Calculated properties

At the RPBE + transition-state theory with r2SCAN vibrations level, Al₂Lu (space group Fd3̄m, #227) (ideal stoichiometry) (remark: the same calculation in r2SCAN missed its lab check on diffusion in compounds; a lower path may exist) shows a Arrhenius activation energy at 300 °C of the net-transport (not tracer) diffusivity of Lu of 2.49 eV, a log10 of the net-transport (not tracer) diffusivity of Lu in cm²/s at 100 °C of -35.5, a log10 of the net-transport (not tracer) diffusivity of Lu in cm²/s at 300 °C of -23.8 and a log10 of the net-transport (not tracer) diffusivity of Lu in cm²/s at 400 °C of -20.6.

According to r2SCAN + transition-state theory with r2SCAN vibrations, Al₃Lu (space group Pm3̄m, #221) (ideal stoichiometry) (remark: this method missed its lab check on diffusion in compounds; a lower path may exist) has a Arrhenius activation energy at 300 °C of the net-transport (not tracer) diffusivity of Lu of 4.38 eV, a log10 of the net-transport (not tracer) diffusivity of Lu in cm²/s at 100 °C of -56.3, a log10 of the net-transport (not tracer) diffusivity of Lu in cm²/s at 300 °C of -35.7, a log10 of the net-transport (not tracer) diffusivity of Lu in cm²/s at 400 °C of -30.0, a prefactor of the net-transport (not tracer) diffusivity of Lu of 700 cm²/s and an activation volume of the net-transport (not tracer) diffusivity of Lu of 0.90 atomic volumes.

According to r2SCAN + transition-state theory with r2SCAN vibrations, LuSi (space group Cmcm, #63) (ideal stoichiometry) (remark: this method missed its lab check on diffusion in compounds; a lower path may exist) has a Arrhenius activation energy at 300 °C of the net-transport (not tracer) diffusivity of Lu (along b) of 5.08 eV, a log10 of the net-transport (not tracer) diffusivity of Lu in cm²/s at 100 °C (along b) of -68.0, a log10 of the net-transport (not tracer) diffusivity of Lu in cm²/s at 300 °C (along b) of -44.0, a log10 of the net-transport (not tracer) diffusivity of Lu in cm²/s at 400 °C (along b) of -37.4, a prefactor of the net-transport (not tracer) diffusivity of Lu (along b) of 5 cm²/s and an activation volume of the net-transport (not tracer) diffusivity of Lu (along b) of 1.53 atomic volumes.